DFT results

[r2SCAN+rVV10] wurtzite Al0.75Sc0.25N with Ca on 18.8% of the cation sites and compensating vacancies on 6.25% of the N sites, stress-free, one quasi-random Al27Sc12Ca9N45 cell, single domain (remark: not checked against measurements): stiffness matrix element C11 = 203 GPa, stiffness matrix element C12 = 123 GPa, stiffness matrix element C13 = 107 GPa, stiffness matrix element C33 = 148 GPa, stiffness matrix element C44 = 101 GPa